crystal & space group & case & method & cleavage energy E$_{cl}$ [J m-2] \\
\hline
cobalt(II) selenide & R$\bar{3}$m & two-dimensional crystal, 1-layer slab & rVV10 & 0.4 \\
Th$_2$S$_2$SeH$_2$ & R$\bar{3}$m & two-dimensional crystal, 3-layer-thick film & rVV10 & 0.4 \\